DFT results

## a free-standing (100) film of 8 cation layers cut from tetragonal (P42/nmc) HfO2, indexed on a 3.6 × 3.6 × 5.2 Å cell, with 1 × (O replaced by 2 Cl) on each face per 37 Å² cell
PBEsol on r2SCAN+rVV10 geometries results
remark: not checked against measurements
energy of the crystal that it was cut from relative to the bulk monoclinic (P21/c) phase: 134.8 meV per cation

## polar orthorhombic (Pca21) Hf0.5Zr0.5O2 with Yb on 18.8% of the cation sites and compensating vacancies on 4.69% of the O sites, stress-free, one quasi-random Hf13Zr13Yb6O61 cell, single domain, axis 1 the long one and 3 along the polarization as counted from fluorite
PBEsol results
remark: not checked against measurements; the polar phase is strongly distorted
piezoelectric constant d33: -1.1 pm/V
piezoelectric constant d31: 1.9 pm/V
piezoelectric constant d32: -1.9 pm/V
piezoelectric constant d15: 3.7 pm/V
piezoelectric constant d24: 12.5 pm/V
piezoelectric constant d33,f of a clamped film (along c): -1.16 pm/V

## isolated neutral F–Au atom pair, lowest state found, φ defined by V(r) = (Z_1Z_2e²/4πε_0r)φ(r)
scalar-relativistic r2SCAN results
remark: not checked against measurements
screening function (0.25 Å apart): 0.167
screening function (0.3 Å apart): 0.129
screening function (0.35 Å apart): 0.101
screening function (0.4 Å apart): 0.0802
screening function (0.45 Å apart): 0.0647
screening function (0.5 Å apart): 0.0524

## nickeline (nickel arsenide), r2SCAN-relaxed structure
r2SCAN + Boltzmann transport with a constant relaxation time results
remark: this method missed its lab check on Hall coefficients for a constant mean free path; the lattice has imaginary phonons at 295 K in one or more functionals; the mean Hall coefficient's sign depends on the scattering that is assumed
ordinary weak-field Hall coefficient at 295 K (negative if electron-like) (field along a): 0.582 ×10⁻¹⁰ m³/C
ordinary weak-field Hall coefficient at 295 K (negative if electron-like) (field along c): -0.550 ×10⁻¹⁰ m³/C
ordinary weak-field Hall coefficient at 295 K (negative if electron-like) (averaged over directions): 0.204 ×10⁻¹⁰ m³/C